PET-MAD-S 1.6+D3(BJ) (machine-learned potential) run on In3P2Sb (P-4m2, #115) finished: bulk elastic modulus = 59 GPa
r2SCAN meta-GGA run on LiZrRhPb (F-43m, #216), in the LiZrRhSn lattice finished: average distance from each atom to its closest neighbor = 2.790 Å, ⟨dNN⟩ (Pb site, 8-fold coordination) = 2.790 Å
r2SCAN meta-GGA run on ScZrCoZn (P4mm, #99) finished: total magnetic moment per atom = 0.20 μB per atom
optB86b-vdW run on ZrSi (P21/m) finished: D(E) averaged from about 0.4 eV below to about 0.4 eV above EF = 0.343 states/eV per atom
HSE06 hybrid DFT run on Zr6GaAl (P-6m2) finished: D(E) averaged from about 0.2 eV below to about 0.2 eV above EF = 0.643 states/eV per atom
DFT (PBEsol) run on TiNbMo4 (P-3m1, #164) finished: elastic modulus C33 = 293.9 GPa, elastic modulus C44 = 100.5 GPa, Poisson's ratio from the Hill-averaged bulk and shear moduli = 0.345, speed of sound (longitudinal, polycrystalline) = 6.053 km s⁻¹, transverse acoustic velocity vT in polycrystalline form = 2.942 km s⁻¹, Debye temperature (elastic) = 394.0 K
MACE-MPA-0 (machine-learned potential) run on Nb2GaC MAX phase (P63/mmc), +0.75% biaxial strain in the (0001) plane (remark: without LO-TO splitting) finished: highest Γ-point phonon frequency = 499 cm⁻¹
HISS run on Al3GaP2As2 (Amm2, #38), +0.8% [100] uniaxial strain finished: theoretical direct band gap = 2.392 eV